{"compound": "ruthenium(IV) oxide", "space_group": "Pbcn, #60", "method": "r2SCAN+rVV10", "formation energy [eV per atom]": -1.2, "observed": "RuO2 (P42/mnm): formation enthalpy -305 kJ/mol"}